Compound, Space group, System, Functional, Remark, Largest shift of a host atom [Å]
Mo₂TaTi, "P4mm, No. 99", "neutral H interstitial defect, calculated in a cell of 32 atoms", DFT (r2SCAN), -, 0.068
nickel sulfate (NiSO₄), "Cmcm, No. 63", "neutral native Ni interstitial, calculated in a cell of 36 atoms", DFT (r2SCAN), not the ground state, 0.078
Ba2GeBi5, I4mm, "neutral Ge vacancy, 32-atom cell", DFT (r2SCAN), "doubtful: the cells may differ in a second way, such as a distortion that only some of them made, so their differences needn't come from the stated change", 0.624
LiRbSiF₆, "P312, No. 149", "neutral O interstitial defect, calculated in a cell of 27 atoms", hybrid DFT (HSE06), -, 1.020
strontium hexafluorogermanate (SrGeF₆), "R-3, No. 148", "neutral Cu interstitial defect, calculated in a cell of 32 atoms", DFT-PBEsol, -, 1.278
Pd₃Sb₂S₂, "I2₁3, No. 199", "neutral B interstitial defect, calculated in a cell of 28 atoms", DFT (r2SCAN), -, 0.782
Ga₂Ti₆C, "P-62m, No. 189", "neutral H interstitial defect, calculated in a cell of 27 atoms", DFT (r2SCAN), -, 0.132
Al₃Ga₂In₃N₈, "Cmm2, No. 35", "neutral H interstitial defect, calculated in a cell of 32 atoms", DFT (r2SCAN), -, 0.248
Ba3RuCu2O9, P-3m1, "neutral H interstitial, 30-atom cell", DFT (r2SCAN), doubtful, 0.271
FeRaTeO₆, "P312, No. 149", "neutral F interstitial defect, calculated in a cell of 27 atoms", DFT (r2SCAN), -, 0.204
Ta₄LaO₁₂, "Im-3m, No. 229", "neutral native La interstitial, calculated in a cell of 34 atoms", DFT (r2SCAN), -, 0.276
Pb₂In₂KCs, "P4mm, No. 99", "neutral native Cs interstitial, calculated in a cell of 24 atoms", DFT (r2SCAN), -, 3.148
PVS4, P-1, "neutral S interstitial, 36-atom cell", rVV10, doubtful, 0.711
TiHf₄CN₄, "I4/m, No. 87", "neutral native C interstitial, calculated in a cell of 30 atoms", DFT (r2SCAN), -, 0.636
MnAlB, C2/m, "neutral Al vacancy, 36-atom cell", DFT (r2SCAN), -, 0.378
Sr2CdO3, Immm, "neutral O interstitial, 30-atom cell", DFT (r2SCAN), -, 0.708
Zn₂SrBa, "P4/mmm, No. 123", "neutral O interstitial defect, calculated in a cell of 32 atoms", DFT (r2SCAN), -, 0.185
Ga₆N₅As, "Cm, No. 8", "neutral O interstitial defect, calculated in a cell of 24 atoms", DFT (r2SCAN), -, 0.588
Ta₂Hf₂C₃, "P-1, No. 2", "neutral native C interstitial, calculated in a cell of 35 atoms", DFT (r2SCAN), -, 0.164
Al₂Se₅, "C2/m, No. 12", "neutral native Se interstitial, calculated in a cell of 35 atoms", r2SCAN+D3(BJ), -, 0.644
InGa2AlSb4, I-42m, "neutral H interstitial, 32-atom cell", DFT (r2SCAN), -, 0.504
NiNaO₆I, "P312, No. 149", "neutral native Ni interstitial, calculated in a cell of 27 atoms", DFT (r2SCAN), -, 0.264
NiAs-type aluminum phosphide, -, "neutral native P interstitial, calculated in a cell of 48 atoms", DFT (r2SCAN), -, 1.232
PtIr₃Ge₄, "Pm, No. 6", "neutral native Ge interstitial, calculated in a cell of 32 atoms", DFT (r2SCAN), -, 0.425
TiMo3S8, Pmm2, "neutral O interstitial, 24-atom cell", r2SCAN+D3(BJ), -, 0.626
Cu₃TiS₄, "P-43m, No. 215", "neutral native Cu interstitial, calculated in a cell of 32 atoms", DFT-PBEsol, -, 0.086
SnSrS₃, "Cmcm, No. 63", "neutral native Sr interstitial, calculated in a cell of 30 atoms", DFT (r2SCAN), -, 0.523
Au₂Sr₄N, "I4/mmm, No. 139", "neutral Au on the Sr site (14-fold site), calculated in a cell of 35 atoms", DFT (r2SCAN), -, 0.395
LiRbTeCl₆, "P312, No. 149", "neutral native Cl interstitial, calculated in a cell of 27 atoms", DFT (r2SCAN), doubtful: the result may have an error that comes from the set-up or the analysis, 2.288
Co₈Ge, "I4/mmm, No. 139", "neutral H interstitial defect, calculated in a cell of 27 atoms", DFT (r2SCAN), -, 0.046
ZnTi₄N₂, "Cmcm, No. 63", "neutral C interstitial defect, calculated in a cell of 42 atoms", DFT (r2SCAN), -, 0.386
BaSb, P-62m, "neutral Sb vacancy (site 2 of 2), 36-atom cell", DFT (r2SCAN), -, 0.593